Simulation summary

Calculations on P substituting for Ga in AgGaTe2 (space group I-42d) (1 in 8) with r²SCANh yield a calculated largest Eg near the Fermi energy of 1.044 eV and a calculated occupied-unoccupied gap of 1.044 eV. Experiment gives undoped AgGaTe2 (chalcopyrite, I-42d) a band gap of 1.32 eV (298 K, direct). Calculations on Ta substituting for Zr in Zr2IrNi3Si4 (space group P-4m2) (1 in 8) with r²SCAN (remark: doubtful: the result may have an error that comes from the set-up or the analysis) yield an average nearest-neighbor distance at the 17-coordinate dopant site of 3.009 Å. With r²SCAN, we obtain for Y4Au6SiGe (space group Fmm2) an atomic volume of 21.1 A^3/atom. Calculations on Co replacing Cu in tetragonal BaCuPS4 (space group I-4, no. 82) (1/4 substitution) with GGA-PBEsol yield a total spin magnetic moment of the cell of 2 μB and a largest on-site spin moment of 1.509 μB. With HSEsol, we obtain for ScZr3Co8 (space group R3m) a DOS within ~0.4 eV of EF of 0.757 states/eV per atom. Calculations on an ultrathin sheet of monoclinic HfSSe (space group P2_1/m, no. 11) (thickness 1 layer) with DFT-LDA yield a VBM depth below vacuum of 5.95 eV. Calculations on orthorhombic BaSrNiPtPb6 (space group Amm2, no. 38) with r²SCAN yield a bulk modulus B0 of 54 GPa. With AM05, we obtain for As substituting for Si in Ir2Si (space group Pnma) (1 in 8) a DOS within ~0.4 eV of EF of 0.519 states/eV per atom. Calculations on neutral interstitial H in orthorhombic platinum boride Pt2B (space group Fddd, no. 70) (24-atom supercell) with r²SCAN yield a DOS within ~0.4 eV of EF of 0.253 states/eV per atom. With GGA-PBEsol, we obtain for orthorhombic CsPbI2Cl (space group Pmn2_1, no. 31) an atomic volume of 40.1 A^3/atom. With r²SCAN+rVV10, we obtain for a neutral Cu antisite on the Ga site (site 3 of 3) in tetragonal Ca2Ni3CuGa4 intermetallic (space group P-4m2, no. 115) (30-atom supercell) a DOS within ~0.4 eV of EF of 0.495 states/eV per atom. With DFT-LDA, we obtain for Ag substituting for Rh in BaRh2In9 (space group P6/mmm) (1 in 4) a DOS within ~0.4 eV of EF of 0.394 states/eV per atom. With r²SCAN, we obtain for orthorhombic Mg4La2PtCu intermetallic (space group Amm2, no. 38) a cell length a of 8.227 Å, a length of lattice vector b of 4.401 Å and a c lattice constant of 10.35 Å. With r²SCAN, we obtain for the (11-20) facet of hexagonal Ti4C2SbP (space group P-6m2, no. 187) (film thickness 4.8 Å) a specific surface energy of 2.07 J/m². Calculations on Mg replacing In (13-fold site) in rhombohedral In8GaSn6 intermetallic (space group R-3, no. 148) (1/16 substitution) with HSE yield a DOS within ~0.4 eV of EF of 0.398 states/eV per atom. With GGA-PBEsol, we obtain for the (001) facet of monoclinic magnesium gallium arsenide MgGaAs (space group C2, no. 5) (film thickness 22.5 Å) a VBM depth below vacuum of 3.52 eV.